[LDA] In2AlGaAs3Sb [Pm]: calculated bandgap energy = 0.0 eV
[PBE+D3(BJ)] Bi5SbSeTe8, neutral Se_Te (site 3 of 8) in a sheet, 30-atom cell: calculated widest DOS gap near the Fermi level EF = 0.774 eV, calculated electronic gap between occupied and empty levels = 0.774 eV
[r²SCAN] Ta3MoSe8 [Cm]: average DOS within approximately ±0.4 eV of the Fermi level = 0.533 states/eV per atom
[GGA-PBE] TaNbGa6 [C2/m], neutral Ga vacancy (next to 8 Ga, 1 Nb and 3 Ta), 24-atom cell: mean outward NN displacement Δr around the defect = -0.083 Å, maximum host-atom displacement = 0.184 Å
[GGA-PBE] defect chalcopyrite Ga2HgS4 [I-4, No. 82]: cell parameter a = 5.645 Å, lattice parameter c = 10.41 Å [expt.: a = 5.5 Å]
[GGA-PBE] ordered Cd0.75Zn0.25O [C2/m, No. 12]: smallest interatomic separation = 2.231 Å
[GGA-PBE] CaCuF4 [I4/mcm, No. 140], S_F, 1 in 16: cell parameter a = 5.577 Å, lattice parameter c = 10.57 Å, average distance from the dopant site to its nearest neighbor = 2.136 Å, relative change in mean atomic volume = 4.233 %
[GGA-PBEsol] alpha-P2Zn, (001)-oriented surface, 18.4 Å film: electron affinity χ = 3.6 eV
[GGA-PBEsol] ordered W0.5Mo0.5O3 [Cmcm, No. 63], Ta_W, 1 in 4: cell parameter a = 7.571 Å, cell parameter along the b axis = 7.875 Å, lattice parameter c = 7.539 Å, ⟨d⟩ from the doped site to its 5 NNs = 1.937 Å, relative change in mean atomic volume = 0.745 %
[GGA-PBE] B1 HLi, (110)-oriented surface, 5.7 Å film: surface energy per unit area = 0.7 J m-2
[r2SCAN+rVV10] orthorhombic B4Fe, (010)-oriented surface, 7.9 Å film (remark: doubtful: it includes the strain energy of another functional's geometry): surface energy per unit area = 4.0 J m-2
[PET-OMat-S (machine-learned potential)] FeMnO2 [I41/amd, No. 141], (001)-oriented surface, 4.5 Å film: surface energy per unit area = 0.7 J m-2
[GGA-PBE] Y2GaN3 [R3]: orientationally averaged effective hole mass (harmonic average) = 0.794 m_e
[LDA] Al2Mg [Cmcm, No. 63], (100)-oriented surface, 6.2 Å film (remark: doubtful: it includes the strain energy of another functional's geometry): surface energy per unit area = 1.1 J m-2
[GGA-PBE] AlGeNa [P4/nmm, No. 129], (100)-oriented surface, 8.4 Å film: mean nearest-neighbor separation = 2.758 Å, slab thickness between the outermost nuclei = 6.344 Å, smallest interatomic separation = 2.510 Å
[HSE03] SnGeSe3S, sheet (remark: doubtful: it includes the strain energy of another functional's geometry): alloy formation energy referenced to the corresponding SnGeSe4 and SnGeS4 sheets = 1.243 meV/atom